We ran transition-state theory on r²SCAN+rVV10 on the reaction MoCl5 → MoCl4* + Cl* at a full inhibitor layer of pinacolborane (bound by HBpin → BC6H12O2* + ½ H2; 2.7 per nm²), less one molecule per cell, on clean W(110) surface (1.48 nm² slab cell, gas phase at 10 Pa) (remark: not checked against measurements; from a constrained structure, not a true saddle; other bonds change too; with estimated vibrations) and found that its log10 of the reverse rate constant in s⁻¹ at 400 °C is 0.4.

When the reaction [CH3O3S]* + MoCl5 → Cl* + [CH3O3S]MoCl4* at a full inhibitor layer of methanesulfonic acid (bound by MeSO3H → CH3SO3* + ½ H2; 5.6 per nm²), less one molecule per cell, on bare TiN(100) surface (in-plane cell area 1.78 nm²) is calculated with rev-vdW-DF2//r²SCAN+rVV10 (remark: not checked against measurements; from a constrained structure, not a true saddle), the energy of the transition state with respect to the separated reactants is 2.92 eV.

We ran rev-vdW-DF2//r²SCAN+rVV10 on the reaction Ru(tmm)(CO)3 → Ru(tmm)(CO)2* + CO* (Ru(tmm)(CO)3 = tricarbonyl(trimethylenemethane)ruthenium) on clean Cu(110) surface (in-plane cell area 1.08 nm²) (remark: r2SCAN+rVV10 missed its lab check on barriers; a higher saddle may lie on the way) and found that its energy of the transition state with respect to the separated reactants is -1.23 eV.

We ran r²SCAN+rVV10 on the reaction [C4H9S]* + InMe3 → Me* + [C4H9S]InMe2 (InMe3 = trimethylindium) at a full inhibitor layer of butanethiol (bound by BuSH + OH* → C4H9S* + H2O; 3.3 per nm²) on a-HfO2 (6.7 OH/nm²) (in-plane cell area 1.19 nm²) (remark: not checked against measurements; from a constrained structure, not a true saddle; one patch of a glass that a learned potential made; the products lie above the transition state) and found that its energy of the transition state with respect to the separated reactants is -0.14 eV.

We ran rev-vdW-DF2//r²SCAN+rVV10 on HfCl4 adsorbed on a full inhibitor layer of (dimethylamino)trimethylsilane (bound by SiMe3(NMe2) + H* → SiC3H9* + C2H7N; 2.5 per nm²), less one molecule per cell, on α-cristobalite SiO2(101) with 4.9 single silanols per nm² (1.63 nm² cell) (remark: not checked against measurements) and found that its adsorption energy of the intact molecule, negative when bound is -0.90 eV.

When the reaction [C3H4F3S]* + Ru(EtCp)2 → EtCp* + [C3H4F3S]Ru(EtCp) (Ru(EtCp)2 = bis(ethylcyclopentadienyl)ruthenium) at a full inhibitor layer of CF3C2H4SH (bound by CF3C2H4SH → C3H4SF3* + ½ H2; 5.7 per nm²) on clean Ru(0001) surface (1.57 nm² slab cell, gas phase at 10 Pa) is calculated with transition-state theory on rev-vdW-DF2//r²SCAN+rVV10 (remark: not checked against measurements; an inhibitor lifts off the surface, over an unknown barrier; from a constrained structure, not a true saddle; includes a rearrangement of the surface; its electronic state is in doubt; the final products' energy is unknown; the top may be a constrained point on the way into the layer; with estimated vibrations), the log10 of the net rate per site in s⁻¹ at 150 °C, ignoring competing reactions is -84.7, the log10 of the net rate per site in s⁻¹ at 250 °C, ignoring competing reactions is -68.8 and the log10 of the net rate per site in s⁻¹ at 350 °C, ignoring competing reactions is -58.0.